Calculations on Pd2AgH2 [P63/mmc, No. 194] with DFT (r2SCAN) yield a heat of formation of -0.07 eV/atom.

Calculations on KI2O5F [Pc, No. 7] with r2SCAN+rVV10 yield a cell volume per atom of 18.0 Å³ per atom.

With r2SCAN+rVV10 with independent particles and HSE06's gap, we obtain for ordered SiI0.5Cl0.5 [P3m1, No. 156] an ion-clamped dielectric constant within the independent-particle approximation (IPA) of 5.70, a spread in the absorption edge across light polarizations of 1.49 eV, a photovoltaic efficiency limit for an absorber thickness of 500 nm of 21.9 % and an absorption coefficient at 589 nm of 1.27 per μm.

Calculations on DyWN2 [C2/m, No. 12] with DFT (r2SCAN) yield a heat of formation of -0.81 eV/atom.

Calculations on ZrRe [Pm-3m, No. 221] with r2SCAN+rVV10 yield a heat of formation of -0.22 eV/atom.

Calculations on PdSiSe [P213] with r2SCAN, of the electrons alone, at long wavelengths yield a birefringence of 0.000 and a RI of 4.929.

Calculations on CsSn2IBr4 [I4/mcm, No. 140] with a fit to the RPA's screening (on r2SCAN's bands) yield a screening wavenumber of 1.13 Å⁻¹.

With DFT (r2SCAN), we obtain for LiPt2Cu [R-3m, No. 166] a minimum eigenvalue of the electron-phonon resistivity tensor ρe-ph at 300 K of 3.46 μΩ cm, a ratio of the largest to the smallest principal resistivity of 4.80, a phonon-limited resistivity at 77 K from the Ziman formula (r2SCAN) of 0.79 μΩ cm, a temperature coefficient of resistivity (TCR) due to electron-phonon scattering at 300 K, calculated with r2SCAN of 0.359 % per K, a r2SCAN Drude scattering time τ at 300 K of 22.5 fs and a plasma energy ħω_p (r2SCAN) of 6.79 eV.

With r2SCAN+rVV10, we obtain for Al(SCN)S [P-1] a heat of formation of -0.49 eV/atom.

Calculations on Ba2Sr2Hg [I4/mmm, No. 139] with DFT (PBEsol) yield a net magnetization of 0.00 Bohr magnetons per atom.

With r2SCAN+rVV10 with independent particles and HSE06's gap, where absorption reaches 1 per μm, we obtain for MgBe2Cl6 [C2, No. 5] (gap: HSE06, wavelength: 589, thickness: 500) (remark: by direct transitions alone, 0.14 eV above the indirect gap) an absorption onset (α = 1 μm⁻¹) of 7.35 eV.

With DFT (r2SCAN), we obtain for NaTaMoO6 [R3, No. 146] a heat of formation of -2.49 eV/atom.

Calculations on Cs6OSe2 [Fm-3m, No. 225] with hybrid DFT (HSE06) yield a calculated energy gap of 2.84 eV.

Calculations on ZnAl2SiP4 [P-42m, No. 111] with r2SCAN+rVV10 yield a net magnetization of 0.00 Bohr magnetons per atom.

Calculations on LiLaTe2 [P21/c, No. 14] with r2SCAN+rVV10 (remark: without LO-TO splitting) yield a maximum zone-center phonon frequency (no LO-TO splitting) of 353 cm-1.

Calculations on Li5Pt3Sb3 [P3m1, No. 156] with DFT (r2SCAN) yield a calculated energy gap of 0.00 eV.

Calculations on NaCuHfSe3 [Cmcm, No. 63] with r2SCAN+rVV10 yield a net magnetization of 0.00 Bohr magnetons per atom.

Calculations on ordered ZrBr1.5Cl1.5 [P-62m, No. 189] with r2SCAN+rVV10 yield a cell volume per atom of 28.9 Å³ per atom.

With r2SCAN+rVV10, we obtain for PoTe [Fm-3m, No. 225] a DOS at the Fermi level of 0.551 per eV per atom.

With DFT (r2SCAN), we obtain for BaAl4O7 [C2/c, No. 15] a heat of formation of -3.31 eV/atom.

With DFT (r2SCAN), we obtain for SrMgHF3 [Cmc21, No. 36] a net magnetization of 0.00 Bohr magnetons per atom.

With DFT (PBEsol), we obtain for CaRhN [P42/mmc, No. 131] a bulk resistivity at room temperature of 14.0 μΩ cm.

Calculations on CaCuSbF [P4/nmm, No. 129] with DFT (PBEsol) yield a 300 K nanowire resistivity for a square cross section 8 nm on a side of 30.1 μΩ cm.

With rev-vdW-DF2, we obtain for InPS4 [I-4, No. 82] a heat of formation of -0.39 eV/atom.